- Ba₃In₂O₆ [I4/mmm, tetragonal]: r2SCAN+rVV10 compression modulus 104 GPa